Simulation summary

| formula | symmetry | method | remark | result |
|---|---|---|---|---|
| BaGaGeF | P4/nmm | r2SCAN | doubtful | lattice constant c 9.758 angstrom |
| Cd3SeTe2 | P-3m1 | r2SCAN | - | B0 58 GPa |